First-principles data

C dangling bond (backed by three Si) with added SH near the interface of SiO2 on the polar faces of 4H-SiC, 0.9 Å into the 4H-SiC from interface 2, the C face, (000-1), of 4H-SiC against SiO2
functional: r²SCAN
remark: one site in one model; shallow levels aren't counted; a lower structure may be missing
most stable defect charge state at the valence-band edge of 4H-SiC: 1 e
stable charge state at the CBM of 4H-SiC: 0.00 e